## amorphous SiO2 with a surface OH density of 4.1 nm⁻², reaction (O)2Zr(C5H5)(NMe2)* + H2O → (O)2Zr(C5H5)(OH)* + HNMe2 (co-reactant's ligand exchange; following O-H* + ZrCp(NMe2)3 → O-Zr(C5H5)(NMe2)2* + HNMe2 and then O-H* + O-Zr(C5H5)(NMe2)2* → (O)2Zr(C5H5)(NMe2)* + HNMe2; the grafted Zr is bonded to two O of the surface), simulation cell of area 1.45 nm²
rev-vdW-DF2//r2SCAN+rVV10 results
remark: r2SCAN+rVV10 missed its lab check on barriers; a higher saddle may lie on the way; one patch of a glass that a learned potential made; the reference surface relaxed to a lower form
activation energy Ea measured from the adsorbed state: 0.62 eV
energy of the transition state with respect to the infinitely separated reactants: -0.05 eV
reverse activation energy relative to the adsorbed products: 0.88 eV
overall barrier Eb (biggest climb from any state to a downstream state, up to and including desorption): 0.65 eV

## Ge(100)-(2×1) with each dimer carrying SH on one atom and H on the other, SH always on the same side of the row, reaction S-H* + ZnEt2 → S-ZnEt* + C2H6 (first ligand exchange), surface supercell of 1.28 nm²
ωB97M-V//r2SCAN+rVV10 results
remark: r2SCAN+rVV10 missed its lab check on barriers
Ea from the adsorbed state: 0.83 eV
TS energy vs. separated reactants: 0.15 eV
reverse activation energy from the adsorbed products: 2.15 eV
max(Ej − Ei) over all states i and later states j of the reaction path, including the desorbed state: 0.83 eV